Crystal, Symmetry, Case, Functional, Cell volume per atom [Å³ per atom]
Li1 O5 Ti1 W1, Amm2, +0.75% uniaxial strain along [001], CHGNet 0.3.0 (machine-learned potential), 12
rocksalt SnP, -, +3% uniaxial strain along [001], PET-MAD-S 1.6 (machine-learned potential), 22